First-principles data

With DFT-HSE06, we obtain for B on In's site in ZnInGaO4 (space group R3m) (ordered model, charge +3, 1 unpaired electron, B relaxed off the site) an on-site force constant of B along the softest direction of 23.4 eV/Å², an on-site force constant of B along the intermediate principal axis of 26.5 eV/Å² and an on-site IFC of B (stiffest axis) of 29.1 eV/Å².